Compound, Symmetry, System, Functional, Remark, Result
monoclinic RhRu5(010) surface, "Cm, monoclinic", 8.1 Å film, vdW-DF2, -, E_vac − E_F 4.42 eV
tetragonal Sn5Mg2, "P4/mbm, tetragonal", "Pb atom occupying a Sn lattice site (PbSn) (site 1 of 2), 10% Pb", r2SCAN+rVV10, doubtful, density of states within about 0.4 eV of the Fermi energy 0.420 states/eV per atom
CaBi2S4, -, "neutral Bi vacancy in a sheet, 28-atom cell", DFT-HSE06, doubtful, ionisation energy 6.40 eV
rhombohedral Te2Se, "R3m, rhombohedral", -, vdW-DF-C09, -, mean atomic volume 30.8 Å³ per atom
monoclinic VHfO4, "P2/c, monoclinic", "neutral Li in an interstitial position (Li_i), 24-atom cell, from the pure elements", r2SCAN+D3(BJ), doubtful: it includes the strain energy of another functional's geometry, defect formation energy -0.70 eV
rhombohedral IrNiSr3O6, "R-3c, rhombohedral", "neutral Ir interstitial (Ir_i), 44-atom cell, from the pure elements", DFT-HSE06, doubtful: it includes the strain energy of another functional's geometry, defect formation energy 3.91 eV
monoclinic Al2Zn4Sc3(001) surface, "C2/m, monoclinic", 14.5 Å film, N12, doubtful: it includes the strain energy of another functional's geometry, surface energy γ 1.37 J m-2
Zn6S2SeTe3, Cm, -, DFT-PBEsol, -, electron effective mass m* 0.11 m0
rhombohedral CsBrF6, "R-3, rhombohedral", -, evGW0@PBEsol, -, computed band gap 7.75 eV
Mn2ZrWO8, Cmmm, "(100) surface, 9.7 Å film", DFT-HSE06, not the ground state, total magnetic moment per atom 0.67 μB/atom
tetragonal AgAu4Ni, "P4/mmm, tetragonal", "neutral Au vacancy (VAu) (next to 4 Ag and 8 Au), 24-atom cell, from the pure elements", PET-OMAD-S (machine-learned potential), -, defect formation energy 0.75 eV
hexagonal In2RaP2, "P63/mmc, hexagonal", "Pb atom occupying an In lattice site (PbIn), 1 in 12", TPSS, doubtful, cell spin magnetic moment 0.333 μ_B; maximum spin magnetic moment on a single atom 0.040 μ_B